{"formula": "(2×1)-reconstructed Si(100) carrying one H on every dimer atom", "case": "etch step (*O)(*Si)(*SiH)SiH + HCl(g) → (*O)(*Si)SiHCl + *SiH2 (HCl breaking the Si-Si dimer bond; O inserted in one of its back bonds), 1.18 nm² surface cell", "xc": "transition-state theory on ωB97M-V//r2SCAN+rVV10 with a CCSD(T) cluster correction", "remark": "r2SCAN+rVV10 missed its lab check on barriers", "log10 r (r in s⁻¹ per free site) from the gas phase at 1 Torr, 25 °C": -22.1, "log10 r (r in s⁻¹ per free site) from the gas phase at 1 Torr, 250 °C": -11.2, "log10 r (r in s⁻¹ per free site) from the gas phase at 1 Torr, 600 °C": -5.3, "log10 of the rate coefficient in s⁻¹ for crossing the activation barrier from the adsorbed state, 25 °C": -17.0, "log10 of the rate coefficient in s⁻¹ for crossing the activation barrier from the adsorbed state, 250 °C": -4.3, "log10 of the rate coefficient in s⁻¹ for crossing the activation barrier from the adsorbed state, 600 °C": 2.4}
{"formula": "SiO₂ (amorphous, Si-CH₃ coverage 4.1 nm⁻²)", "case": "etch step (*O)3Si(CH3) + H2O(g) → (*O)3Si(OH) + CH4(g) (H2O replacing CH3), Si center with bond distances of 1.61, 1.64 and 1.66 Å to O and 1.84 Å to C before reaction, 1.84 Å bond cleaved, 1.45 nm² simulation cell", "xc": "transition-state theory on HSE06-D3(BJ)//r2SCAN+rVV10", "remark": "r2SCAN+rVV10 missed its lab check on barriers; may include the release of crowding strain; one patch of a glass that a learned potential made; one site of one small amorphous model", "log₁₀ of the barrier-crossing rate (s⁻¹ per free site) from the gas phase at 25 °C and 1 Torr": -29.2, "log₁₀ of the barrier-crossing rate (s⁻¹ per free site) from the gas phase at 250 °C and 1 Torr": -15.8, "log₁₀ of the barrier-crossing rate (s⁻¹ per free site) from the gas phase at 600 °C and 1 Torr": -8.5, "log₁₀[k(25 °C)/s⁻¹] for reaction from the adsorbed complex": -25.3, "log₁₀[k(250 °C)/s⁻¹] for reaction from the adsorbed complex": -9.7, "log₁₀[k(600 °C)/s⁻¹] for reaction from the adsorbed complex": -1.5}